First-principles data

When ordered Hg0.25Cd0.75S0.75Se0.25 (space group R3m) is calculated with hybrid DFT (HSE06) (remark: without LO-TO splitting), the highest zone-center phonon frequency is 292 cm⁻¹.